Computed values

TiCoCu2 [P4mm], +0.5% biaxial strain in the (001) plane
functional: DFT (PBE)
remark: doubtful
mean in-plane stress, positive in tension: 1.369 GPa

Zr2HfN3 [P2_1/m]
functional: PBE+rVV10L
remark: doubtful: it includes the strain energy of another functional's geometry
formation energy: -1.9 eV/atom

MoNbN2 [P-3m1], uniaxially strained by -1% along [0001]
functional: PET-OMAD-S (machine-learned potential)
energy relative to the unstrained cell: 2.015 meV/atom
uniaxial stress, positive in tension: -6.193 GPa

ZrBe12 [I4/mmm]
functional: PW91
volume: 9 Å³/atom